Calculated properties

We ran SG4 on Cu2ZrSeS2 (Cm, monoclinic) and found that its energy of mixing from Cu2ZrS3 and Cu2ZrSe3 in the C2/m structure is 1.781 meV/atom.